First-principles data

Q: What does r2SCAN give for a neutral Al vacancy in Al₂O₃ (aluminum oxide) in Cm (30-atom supercell)?
A: The total spin moment ms of the cell is 3 Bohr magnetons.

Q: What does EV93 give for a Na substitutional on Ti in baddeleyite titanium dioxide (site fraction 1/8)?
A: The total spin moment ms of the cell is 1.002 Bohr magnetons and the highest spin moment of any atom is 0.572 Bohr magnetons.

Task: estimate the LDA result for an In substitutional on Ni in NiCdRb₂F₆ in Fm3̄m (site fraction 1/4) (remark: not the ground state).
Answer: total spin moment ms of the cell 5.098 Bohr magnetons and highest spin moment of any atom 1.502 Bohr magnetons

Task: estimate the r2SCAN result for a Ta substitutional on Sn in SnLa₂CaO₆ in R3̄ (site fraction 1/4).
Answer: total spin moment ms of the cell 0.999 Bohr magnetons and highest spin moment of any atom 0.503 Bohr magnetons

Task: estimate the PBEsol result for Cl substituting for S (site 1 of 2) in HgZn5S4Te2 in R3 (1 in 8) (remark: doubtful: the moment doesn't fit the electron count, so bands are partly filled on this k-mesh).
Answer: total spin moment ms of the cell 0.851 Bohr magnetons and highest spin moment of any atom 0.217 Bohr magnetons

Q: What does LDA give for a Sb substitutional on Mg in Mg₂PN₃ in Cmc2₁ (site fraction 1/16)?
A: The total spin moment ms of the cell is 0.998 Bohr magnetons and the highest spin moment of any atom is 0.240 Bohr magnetons.

Task: estimate the PBEsol+SOC result for a Na substitutional on Hf in cotunnite hafnia in Pnma (site fraction 1/8).
Answer: total spin moment ms of the cell 2.989 Bohr magnetons, highest spin moment of any atom 0.507 Bohr magnetons and maximum magnitude of the site-projected orbital moment 0.009 Bohr magnetons

Task: estimate the r2SCAN result for a Cu substitutional on Zn in ordered Mg₀.₇₅Zn₀.₂₅O in C2/c (site fraction 1/4).
Answer: total spin moment ms of the cell 1 Bohr magnetons and highest spin moment of any atom 0.692 Bohr magnetons

Q: What does r2SCAN give for a Rh substitutional on Al in chalcopyrite silver aluminium selenide in I4̄2d (site fraction 1/8)?
A: The total spin moment ms of the cell is 2 Bohr magnetons and the highest spin moment of any atom is 1.184 Bohr magnetons.

Task: estimate the AM05 result for a Fe substitutional on Ti (site 1 of 2) in BaTiO₃ (BTO) in C222₁ (site fraction 1/6).
Answer: total spin moment ms of the cell 2 Bohr magnetons and highest spin moment of any atom 1.609 Bohr magnetons

Q: What does r2SCAN+rVV10 give for a neutral Sn interstitial in SrMnSn in P4/nmm (24-atom cell)?
A: The total spin moment ms of the cell is 0.065 Bohr magnetons and the highest spin moment of any atom is 4.279 Bohr magnetons.

Q: What does vdW-DF-cx give for Rh at a substitutional site (site 3 of 3) in open-framework silicon (Si24) in Cmcm (site fraction 1/36) (remark: doubtful: the moment doesn't fit the electron count, so bands are partly filled on this k-mesh)?
A: The total spin moment ms of the cell is 0.763 Bohr magnetons and the highest spin moment of any atom is 0.155 Bohr magnetons.

Q: What does PBEsol give for Ga substituting for Ge in EuHgGeSe4 in Ama2 (1 in 4)?
A: The total spin moment ms of the cell is 27 Bohr magnetons and the highest spin moment of any atom is 6.705 Bohr magnetons.

Q: What does HSE06 give for an Ir substitutional on Ru in CuAgRuO₄ in Imma (site fraction 1/4) (remark: doubtful)?
A: The total spin moment ms of the cell is 7 Bohr magnetons and the highest spin moment of any atom is 2.072 Bohr magnetons.

Q: What does PBEsol give for Te substituting for Br in CsBrF6 in R-3m (1 in 4)?
A: The total spin moment ms of the cell is 1 Bohr magnetons and the highest spin moment of any atom is 0.222 Bohr magnetons.

Task: estimate the PBEsol+U result for a Te substitutional on I (site 4 of 4) in CsFeI₄ (cesium tetraiodoferrate(III)) in P2₁/c (site fraction 1/16) (remark: not the ground state).
Answer: total spin moment ms of the cell 19 Bohr magnetons and highest spin moment of any atom 3.857 Bohr magnetons

Q: What does r2SCAN give for a Sn substitutional on Bi in Al₂BiLaO₆ in R32 (site fraction 1/4)?
A: The total spin moment ms of the cell is 1 Bohr magnetons and the highest spin moment of any atom is 0.326 Bohr magnetons.

Q: What does r2SCAN0 give for a S substitutional on Cl in AgScFr₂Cl₆ in I4/mmm (site fraction 1/18)?
A: The total spin moment ms of the cell is 1 Bohr magnetons.

Q: What does rVV10 give for a Rh substitutional on Ge in chalcopyrite zinc germanium phosphide (site fraction 1/10) (remark: doubtful: the moment doesn't fit the electron count, so bands are partly filled on this k-mesh)?
A: The total spin moment ms of the cell is 0.543 Bohr magnetons and the highest spin moment of any atom is 0.173 Bohr magnetons.

Q: What does PBEsol+D3 give for neutral antisite Al on the P sublattice (next to 4 Al) in Al₅GaP₂As₄ in P3m1 (48-atom supercell) (remark: doubtful)?
A: The total spin moment ms of the cell is 0.122 Bohr magnetons and the highest spin moment of any atom is 0.012 Bohr magnetons.

Task: estimate the PBEsol result for a N substitutional on O (next to 1 Hf and 2 Zr) in TiZr₂HfO₈ in C2/m (site fraction 1/24) (remark: doubtful: the cell isn't fully relaxed).
Answer: total spin moment ms of the cell 1 Bohr magnetons and highest spin moment of any atom 0.576 Bohr magnetons

Task: estimate the HSE06+SOC result for a vanadium substitutional on Se (site 2 of 2) in γ-gallium selenide (site fraction 1/14).
Answer: total spin moment ms of the cell 4.997 Bohr magnetons, highest spin moment of any atom 3.129 Bohr magnetons and maximum magnitude of the site-projected orbital moment 0.011 Bohr magnetons

Q: What does PBEsol give for an Au substitutional on Zn in ZnN₆ in C2 (25% Au doping) (remark: doubtful: the cell isn't fully relaxed)?
A: The total spin moment ms of the cell is 0.996 Bohr magnetons and the highest spin moment of any atom is 0.323 Bohr magnetons.

Task: estimate the PBEsol result for a Sb substitutional on Bi in BiFeO₃ (bismuth ferrite) in R3̄ (site fraction 1/8).
Answer: total spin moment ms of the cell 0.000 Bohr magnetons and highest spin moment of any atom 3.676 Bohr magnetons